Simulation summary

We ran PBE+D3(BJ) on chlorine at the sulfur position (Cl(S)) in PtSSe [P-3m1] (1 in every 8 substituted) and found that its a-axis lattice constant is 3.681 angstrom, its cell length c is 9.624 angstrom, its mean distance between the dopant and its 3 nearest neighbours is 2.561 angstrom and its relative change in mean atomic volume is 1.556 %.
When nitrogen at the oxygen position (N(O)) (next to 1 Al and 2 Ga) in GaAlO3 [Cc] (1 in every 24 substituted) is calculated with DFT (PBEsol), the a-axis lattice constant is 9.827 angstrom, the b is 5.650 angstrom, the cell length c is 5.033 angstrom, the mean distance between the dopant and its 3 nearest neighbours is 1.891 angstrom and the relative change in mean atomic volume is 0.864 %.
When a sheet of GeBi2Te4 [R-3m] (1 layer) is calculated with rev-vdW-DF2, the cleavage energy is 0.33 J/m^2.
When the (001) NiSeS surface [P2_1/c] (slab thickness = 11.4 Å) is calculated with DFT (PBEsol), the workfunction is 4.91 eV.
When a sheet of HfSnS2Se2 [P2/m] (2-layer) is calculated with PBE+D3(BJ), the average nearest-neighbor distance ⟨dNN⟩ is 2.603 angstrom, the z_max − z_min of the atomic positions is 9.331 angstrom and the mean interlayer d-spacing is 6.040 angstrom.
When the (11-20) ordered Si0.5Ge0.25Sn0.25 surface [P3m1] (4.1 Å thick hydrogen-passivated film) is calculated with DFT (PBEsol), the surface energy γ relative to the bulk crystal and gas-phase H2 is 0.224 J/m^2.
When the (111) B32 LiCd surface (slab thickness = 11.6 Å) is calculated with DFT (PBE), the workfunction is 3.05 eV.
When ordered Ge0.25Si0.75O2 [C2] is calculated with revPBE, the calculated widest band gap in the vicinity of the Fermi level is 4.826 eV and the calculated ε(lowest unoccupied) − ε(highest occupied) is 4.826 eV.
When ordered Si0.5Ge2.5N4 [I-4] is calculated with DFT (PBEsol), the ρ_calc is 5.434 g/cc, the average nearest-neighbor distance ⟨dNN⟩ is 1.806 angstrom, the a-axis lattice constant is 6.770 angstrom, the cell length c is 6.711 angstrom, the average bond length from Si to its 4 closest atoms is 1.756 angstrom and the average bond length from Ge to its 4 closest atoms is 1.845 angstrom.
We ran DFT (PBE) on the (10-10) C14 CaMg2 surface (slab thickness = 5.4 Å) and found that its workfunction is 2.87 eV.
When Cu2AlGaS4 [I-4] is calculated with DFT (PBE) (remark: doubtful), the εs is 9.9.
When MnFe2 [P-3m1] is calculated with MACE-MPA-0 (machine-learned potential), the C44 is 71.43 GPa, the Poisson's ratio (Voigt–Reuss–Hill average) is 0.208, the polycrystalline longitudinal elastic wave velocity vl is 5.253 km s⁻¹, the isotropic aggregate VS is 3.191 km s⁻¹ and the ΘD (elastic) is 468.3 K.
We ran DFT (PBE) on the (100) ordered Ga0.5Al0.5N surface [Pmn2_1] (slab thickness = 9.5 Å) and found that its valence band maximum below the vacuum level is 5.84 eV.
When the (10-10) surface of NiAs-type SnCu [P63/mmc] (3.6 Å film) is calculated with PBE+D3(BJ) (remark: doubtful), the D(E) averaged from about 0.2 eV below to about 0.2 eV above EF is 0.605 states/eV per atom.
When a sheet of CoI2 (cobalt(II) iodide) [P-3m1] (1 layer thick) is calculated with rev-vdW-DF2, the average nearest-neighbor distance ⟨dNN⟩ is 2.648 angstrom, the z_max − z_min of the atomic positions is 2.917 angstrom and the a-axis lattice constant is 3.827 angstrom.
We ran HSE06+D3(BJ) on SnPbI4 [P2/m] (remark: doubtful: it includes the strain energy of another functional's geometry) and found that its formation energy referenced to the P-3m1 phases of PbI2 and SnI2 is 0.476 meV/atom.
When ordered Sc0.8In0.2N [R-3m] is calculated with PW91, the calculated widest band gap in the vicinity of the Fermi level is 0.483 eV and the calculated ε(lowest unoccupied) − ε(highest occupied) is 0.483 eV.
When a neutral lithium-on-manganese antisite (Li(Mn)) in Li2MnCl4 [Fmmm] (28-atom supercell, elemental reference states) is calculated with DFT (PBE), the formation enthalpy is -0.75 eV.
When the (11-20) Al2CS surface [R-3m] (slab thickness = 4.8 Å) is calculated with PBE+D4 (remark: doubtful: it includes the strain energy of another functional's geometry), the surface energy per unit area is 2.05 J/m^2.
We ran DFT (PBE) on the (11-20) ordered PbSe0.5Te0.5 surface [R-3m] (slab thickness = 9.0 Å) and found that its average nearest-neighbor distance ⟨dNN⟩ is 2.933 angstrom, its distance between the top and bottom atomic planes of the slab is 7.131 angstrom and its shortest nearest-neighbor distance is 2.879 angstrom.
We ran DFT (PBEsol) on Zn substituting for Cd in MgCdSn2O6 [R3] (1 in 4) and found that its substitutional energy is -0.37 eV.
When a sheet of BiSb3Se2Te4 is calculated with GLLB-SC, the electron effective mass m* is 0.12 m_e.
We ran DFT (PBE) on NbFeB [P31m] and found that its D(E) averaged from about 0.4 eV below to about 0.4 eV above EF is 0.582 states/eV per atom, its spin polarization near the Fermi level is 12.83 % and its largest atomic spin magnetic moment is 0.392 Bohr magnetons.
We ran PBE+D3(BJ) on ZnSnAsSb [R3m] (remark: doubtful: it includes the strain energy of another functional's geometry) and found that its ΔHf is -0.03 eV atom⁻¹.